First-principles data

Compound, Symmetry, Case, Functional, Result
Pd8CuNiIn6, I4/mmm, -, DFT-r2SCAN, average DOS within approximately ±0.4 eV of the Fermi level 0.462 states/eV per atom
Mg3Pb3Cu4In4, Cm, Cm order with 88% unlike pairs, DFT-r2SCAN, average DOS within approximately ±0.4 eV of the Fermi level 0.324 states/eV per atom
InGa6N5As2, R3m, -, DFT-r2SCAN, average DOS within approximately ±0.4 eV of the Fermi level 0.100 states/eV per atom
Ti6NbAl5, Cmmm, -, optB88-vdW, average DOS within approximately ±0.4 eV of the Fermi level 0.887 states/eV per atom
In3S4, Fd-3m, -, DFT-r2SCAN, average DOS within approximately ±0.4 eV of the Fermi level 0.329 states/eV per atom
Ca3NiN3, Cmcm, -, MS1, average DOS within approximately ±0.4 eV of the Fermi level 0.295 states/eV per atom; spin polarization near the Fermi level -54.62 %; maximum atom-resolved spin moment 0.391 μB
Ti5CrMn6, Immm, "+3% uniaxial strain along [010], other dimensions held", BEEF-vdW, average DOS within approximately ±0.4 eV of the Fermi level 1.040 states/eV per atom
NbMoCo, Cm, at 2.5 GPa, DFT-PBEsol, average DOS within approximately ±0.4 eV of the Fermi level 1.024 states/eV per atom
C20H20AsF6O4S12, P-1, -, PBEsol+D3, average DOS within approximately ±0.4 eV of the Fermi level 0.073 states/eV per atom
ScNi3Ga2, P6_3/mmc, "-3% uniaxial strain along [0001], other dimensions held", HISS+SOC, average DOS within approximately ±0.4 eV of the Fermi level 0.299 states/eV per atom
YAl5As5Se, P1, -, DFT-r2SCAN, average DOS within approximately ±0.4 eV of the Fermi level 0.152 states/eV per atom
CrS2, P-3m1, -, rev-vdW-DF2, average DOS within approximately ±0.4 eV of the Fermi level 0.657 states/eV per atom; spin polarization near the Fermi level 80.29 %; maximum atom-resolved spin moment 2.300 μB
TiW, P4_2/mmc, -, AM05, average DOS within approximately ±0.4 eV of the Fermi level 1.341 states/eV per atom
Rh7Co, I4/mmm, -, r²SCAN-L, average DOS within approximately ±0.4 eV of the Fermi level 1.319 states/eV per atom; maximum atom-resolved spin moment 1.888 μB
LaOsAl4, Pmma, -1.2% biaxial strain in the (010) plane, DFT-r2SCAN, average DOS within approximately ±0.4 eV of the Fermi level 0.382 states/eV per atom; mean in-plane stress σ∥ (positive = tensile) -2.111 GPa
NbSn3S2Se6, P3m1, -, N12, average DOS within approximately ±0.4 eV of the Fermi level 0.245 states/eV per atom